Computed values

We ran DFT-r2SCAN on K2ZnO2 (Ibam) and found that its optical permittivity ε_opt is 3.07, its ε_ionic is 8.78, its index of refraction (n) is 1.75, its optical birefringence is 0.113, its reflectance in the transparent region below the gap is 0.075 and its electronic polarisability is 8.14 Å³ per formula unit.